First-principles data

A (1 1 0)-oriented surface of Mo-Rh-Pt compound MoRhPt [I4mm, #107] (film thickness 9.7 Å) was studied in r2SCAN meta-GGA, where its density of electronic states g(E) within roughly 0.2 eV on either side of the Fermi level equals 1.055 states/eV per atom.
Within r2SCAN meta-GGA, the (001) surface of Sc3MnC3 [Cmcm] (9.3 Å film) is found to have a density of electronic states g(E) within roughly 0.2 eV on either side of the Fermi level of 0.511 states/eV per atom.
the U2SbN2(1 0 0) surface [I4/mmm, #139] (film thickness 3.8 Å) was studied in DFT (PBEsol), where its density of electronic states g(E) within roughly 0.2 eV on either side of the Fermi level equals 1.629 states/eV per atom, its spin polarisation near the Fermi level equals 92.95 % and its largest atomic spin magnetic moment equals 1.075 μB.
Within mBEEF, a (1 0 0)-oriented surface of HfMn4As2 (hafnium manganese arsenide) [P42/mnm, #136] (film thickness 10.4 Å) is found to have a density of electronic states g(E) within roughly 0.2 eV on either side of the Fermi level of 0.732 states/eV per atom, a spin polarisation near the Fermi level of -12.14 % and a largest atomic spin magnetic moment of 3.864 μB.
Within r2SCAN+D3(BJ), the Nb-Ir-Rh compound Nb5IrRh4 [P4/mmm, #123] is found to have a density of electronic states g(E) within roughly 0.2 eV on either side of the Fermi level of 0.777 states/eV per atom.
Within PBEsol+SOC, AgMnO2 [C2/m] (remark: not the ground state) is found to have a density of electronic states g(E) within roughly 0.2 eV on either side of the Fermi level of 0.075 states/eV per atom, a largest atomic spin magnetic moment of 3.612 μB and a magnitude of the largest atomic orbital magnetic moment of 0.019 μB.
The (100) surface of Ti2Mo3Si3 [Ibam] (9.6 Å film) was studied in DFT-LDA, where its density of electronic states g(E) within roughly 0.2 eV on either side of the Fermi level equals 0.949 states/eV per atom.
A sheet of Ta2Mo3S10 (tantalum molybdenum sulfide) [Cm, #8] (2-layer slab) was studied in HISS, where its density of electronic states g(E) within roughly 0.2 eV on either side of the Fermi level equals 0.213 states/eV per atom.
The (110) surface of AgZnTe2 [I-42d] (8.8 Å film) was studied in HSE06 hybrid DFT, where its density of electronic states g(E) within roughly 0.2 eV on either side of the Fermi level equals 0.425 states/eV per atom.
RuPdO4 (ruthenium palladium oxide) [Cmmm, #65] was studied in r2SCAN+rVV10, where its density of electronic states g(E) within roughly 0.2 eV on either side of the Fermi level equals 0.596 states/eV per atom.
The (110) surface of FeNiZn2 [P4/mmm] (7.4 Å film) was studied in HSE12s, where its density of electronic states g(E) within roughly 0.2 eV on either side of the Fermi level equals 0.345 states/eV per atom, its spin polarisation near the Fermi level equals -21.39 % and its largest atomic spin magnetic moment equals 3.291 μB.
the Ta3TiC2Sn2(11-20) surface [P3m1, #156] (film thickness 8.0 Å) was studied in DFT (PBEsol), where its density of electronic states g(E) within roughly 0.2 eV on either side of the Fermi level equals 0.569 states/eV per atom.
Within r2SCAN meta-GGA, a (101) film of Fe-Pt-Pd compound FePt4Pd (t ≈ 11 Å, outermost Pt atoms replaced with Co) is found to have a density of electronic states g(E) within roughly 0.2 eV on either side of the Fermi level of 0.771 states/eV per atom, a spin polarisation near the Fermi level of -41.69 % and a largest atomic spin magnetic moment of 3.338 μB.
CaIrSn3 [I4mm] was studied in DFT-LDA, where its density of electronic states g(E) within roughly 0.2 eV on either side of the Fermi level equals 0.374 states/eV per atom.
A (1 0 0)-oriented surface of Pt-Al compound Pt2Al [Pnma, #62] (film thickness 10.8 Å) was studied in r2SCAN meta-GGA, where its density of electronic states g(E) within roughly 0.2 eV on either side of the Fermi level equals 0.374 states/eV per atom.
Sc5In2Al [I4/mmm] was studied in DFT (PBEsol), where its density of electronic states g(E) within roughly 0.2 eV on either side of the Fermi level equals 1.272 states/eV per atom, its arithmetic mean of the Voigt and Reuss shear moduli equals 32.78 GPa, its modulus of elasticity (Hill average) equals 85.11 GPa, its elastic constant C11 equals 104.9 GPa, its elastic constant C12 equals 40.84 GPa and its elastic constant C13 equals 65.17 GPa.
A (001) film of Sc2N (scandium nitride) (approximately 7 Å thick) was studied in r2SCAN meta-GGA, where its density of electronic states g(E) within roughly 0.2 eV on either side of the Fermi level equals 1.194 states/eV per atom.
Within SOGGA, a (1 1 0)-oriented surface of Co-Cu-Al compound Co2CuAl3 [P4/mmm, #123] (film thickness 8.0 Å) is found to have a density of electronic states g(E) within roughly 0.2 eV on either side of the Fermi level of 0.616 states/eV per atom.
A (1 0 0)-oriented surface of Ti2IrSi2 (titanium iridium silicide) [P4/mbm, #127] (film thickness 12.2 Å) was studied in HISS, where its density of electronic states g(E) within roughly 0.2 eV on either side of the Fermi level equals 0.316 states/eV per atom.
A (110) film of Ag3Al7 (about 12 Å thick ({551} on the underlying cubic axes)) was studied in r2SCAN meta-GGA, where its density of electronic states g(E) within roughly 0.2 eV on either side of the Fermi level equals 0.361 states/eV per atom.
Within r2SCAN+D3(BJ)-ATM, the Hf-Ag-Zn compound HfAg4Zn5 [P4/mmm, #123] is found to have a density of electronic states g(E) within roughly 0.2 eV on either side of the Fermi level of 0.342 states/eV per atom.
Within r2SCAN+D3(BJ)-ATM+SOC, a (1 0 0)-oriented surface of BaAg2InSe4 (barium silver indium selenide) [I-42m, #121] (film thickness 7.2 Å) is found to have a density of electronic states g(E) within roughly 0.2 eV on either side of the Fermi level of 0.780 states/eV per atom.
Within HSE06 hybrid DFT, a (0 1 0)-oriented surface of Sr-Au-Cu compound Sr2AuCu [P21/m, #11] (film thickness 6.7 Å) is found to have a density of electronic states g(E) within roughly 0.2 eV on either side of the Fermi level of 0.429 states/eV per atom.
Within HSE12s, a (0 0 1)-oriented surface of Pt6Ni5P (platinum nickel phosphide) [Immm, #71] (film thickness 5.7 Å) (remark: doubtful: the run may have ended in a false, metastable or unconverged electronic or spin state) is found to have a density of electronic states g(E) within roughly 0.2 eV on either side of the Fermi level of 0.450 states/eV per atom, a spin polarisation near the Fermi level of -26.49 % and a largest atomic spin magnetic moment of 1.736 μB.
A (1 1 0)-oriented surface of Sm-Cu-In compound SmCu2In [Fm-3m, #225] (film thickness 4.7 Å) was studied in DFT (PBEsol) (remark: not the ground state; doubtful), where its density of electronic states g(E) within roughly 0.2 eV on either side of the Fermi level equals 3.338 states/eV per atom.
A (100) film of Ca-Au-Ga-Al compound CaAu2GaAl (approximately 8 Å thick) was studied in MS-B86bl, where its density of electronic states g(E) within roughly 0.2 eV on either side of the Fermi level equals 0.552 states/eV per atom.
the Mo2Si3C5(0 1 0) surface [Imm2, #44] (film thickness 22.9 Å) was studied in DFT (PBEsol), where its density of electronic states g(E) within roughly 0.2 eV on either side of the Fermi level equals 0.508 states/eV per atom.
Within HISS+SOC, a (1 0 0)-oriented surface of ZrNiCuSi2 (zirconium nickel copper silicide) [I-4m2, #119] (film thickness 5.6 Å) is found to have a density of electronic states g(E) within roughly 0.2 eV on either side of the Fermi level of 0.642 states/eV per atom.
Within r2SCAN+D3(BJ), NbVB (niobium vanadium boride) [I4/mmm, #139] is found to have a density of electronic states g(E) within roughly 0.2 eV on either side of the Fermi level of 0.435 states/eV per atom.
A (0 1 0)-oriented surface of Mg-Y-Ir-Zn compound MgY3Ir3Zn2 [Amm2, #38] (film thickness 6.1 Å) was studied in DFT (PBEsol), where its density of electronic states g(E) within roughly 0.2 eV on either side of the Fermi level equals 0.533 states/eV per atom.
Within r2SCAN+SOC, a (11-20)-oriented surface of Sc2In2S (scandium indium sulfide) [R-3m, #166] (film thickness 7.0 Å) (remark: doubtful) is found to have a density of electronic states g(E) within roughly 0.2 eV on either side of the Fermi level of 0.612 states/eV per atom.
Within HSE12, a (10-11)-oriented surface of Ta-Cr compound Ta12Cr [R-3m, #166] (film thickness 13.8 Å) is found to have a density of electronic states g(E) within roughly 0.2 eV on either side of the Fermi level of 0.463 states/eV per atom.